[B3LYP-D4/C-PCM with no outer waters] [Ti(H2PO4)(H3PO4)(OH)(H2O)3]²⁺ complex in water, octahedral, singlet, ligand bound by 2 phosphoryl O, protonated at phosphoryl O ×5; ligand, in any protonation state: phosphate: maximum harmonic vibrational wavenumber = 3800 cm-1